Computed values

Within ωB97M-V//ωB97X-D3(BJ), gaseous SbHCl (name: chlorohydridoantimony) is found to have an energy change of the cation on relaxation from the neutral geometry of -0.08 eV and a ΔE_relax (anion, neutral geometry → anion geometry) of -0.12 eV.
Within ωB97M-V//ωB97X-D3(BJ), gaseous Mo(allyl)2 (name: bis(allyl)molybdenum) (remark: a ground state's spin is unsure) is found to have an energy change of the cation on relaxation from the neutral geometry of -0.53 eV and a ΔE_relax (anion, neutral geometry → anion geometry) of -0.55 eV.
gaseous IrCp(C2Me2)(CO) (name: (2-butyne)(carbonyl)(cyclopentadienyl)iridium) was studied in ωB97M-V//ωB97X-D3(BJ), where its energy change of the cation on relaxation from the neutral geometry equals -0.65 eV.
gaseous BMe(NH2) (name: amido(methyl)boron) was studied in ωB97M-V//ωB97X-D3(BJ), where its energy change of the cation on relaxation from the neutral geometry equals -1.34 eV.
gaseous SnOCl2 (name: dichlorooxotin) was studied in ωB97M-V//ωB97X-D3(BJ), where its energy change of the cation on relaxation from the neutral geometry equals -0.45 eV and its ΔE_relax (anion, neutral geometry → anion geometry) equals -1.41 eV.
gaseous RhO3 (name: rhodium trioxide) was studied in ωB97M-V//ωB97X-D3(BJ) (remark: spin-contaminated; a ground state's spin is unsure), where its energy change of the cation on relaxation from the neutral geometry equals -0.01 eV.
gaseous TiCp(OH)3 (name: (cyclopentadienyl)trihydroxotitanium) was studied in ωB97M-V//ωB97X-D3(BJ), where its energy change of the cation on relaxation from the neutral geometry equals -0.76 eV.
gaseous GaH2(SMe) (name: dihydrido(methanethiolato)gallium) was studied in ωB97M-V//ωB97X-D3(BJ), where its energy change of the cation on relaxation from the neutral geometry equals -0.39 eV.
gaseous SiMe2(NiPr2) (name: (diisopropylamido)dimethylsilicon) was studied in ωB97M-V//ωB97X-D3(BJ), where its energy change of the cation on relaxation from the neutral geometry equals -1.05 eV and its ΔE_relax (anion, neutral geometry → anion geometry) equals -0.78 eV.
Within ωB97M-V//ωB97X-D3(BJ), gaseous RhI(CO)2 (name: dicarbonyliodorhodium) is found to have an energy change of the cation on relaxation from the neutral geometry of -0.12 eV and a ΔE_relax (anion, neutral geometry → anion geometry) of -0.45 eV.
Within ωB97M-V//ωB97X-D3(BJ), gaseous Hf(NMe2)2(OH)2 (name: bis(dimethylamido)dihydroxohafnium) is found to have an energy change of the cation on relaxation from the neutral geometry of -0.61 eV.
Within ωB97M-V//ωB97X-D3(BJ), gaseous COI2 (name: diiodooxocarbon) is found to have an energy change of the cation on relaxation from the neutral geometry of -0.29 eV and a ΔE_relax (anion, neutral geometry → anion geometry) of -1.44 eV.